Simulation summary

crystal	symmetry	theory	B_0 [GPa]
La3Ni3Ga	Cmcm	r²SCAN	70
Al16Pd7Sc6	Fm-3m, no. 225	r²SCAN	123
Bi2SeS2	Pnma	r2SCAN+D4	28
SnBeAsP	Cc, no. 9	r²SCAN	73